Si₄O₅N₂-on-silicon system with (001) substrate orientation, Si atom (bonded to 1 O at 1.67 Å, 1 H at 1.73 Å, 1 N at 1.75 Å and 2 Si at 2.36 to 2.41 Å; bonded to the added H; 0.8 Å into the Si from the interface) at interstitial H (charge -1; 1.9 Å into the Si from the interface) in a stack | PBEsol ΔSCF on HSE06 geometries (remark: atoms' shifts narrowly missed their lab check; one small model of the interface; the frozen core made Si's shifts 12% too large in test molecules) | core-level Si 2p binding-energy shift (relative to the mean line inside the Si without the defect) 0.53 eV | initial-state part of the Si 2p shift (relative to the mean line inside the Si without the defect) 0.06 eV | final-state (screening) part of the Si 2p shift (relative to the mean line inside the Si without the defect) 0.47 eV